First-principles data

## ScAl intermetallic [#221], Cr diffusing by the vacancy mechanism, Al-site substitutional–vacancy pair, vacancy also on the Al site
optB86b-vdW on r2SCAN geometries results
remark: the same calculation in r2SCAN missed its lab check; the whole cell distorts, so it may depend on the cell's size; an upper bound
Q at fixed vacancy concentration: 2.63 eV

## breaking of the Si-N bond in a cluster model of SiCN, SiF3-N(CH3)SiH3, on reaction with F⁻ in the aqueous phase, 3 extra explicit H2O, [etchant] = 1 M, associative pathway
ωB97M-V/SMD//B3LYP-D4 results
remark: this method missed its lab check; no saddle was found, so a constrained structure stands in for it; in ωB97M-V/SMD it lies below a neighboring minimum, so is no barrier from that side
G(TS1) − G(separated reactants) for Si–F formation at 25 °C: 31.5 kJ mol⁻¹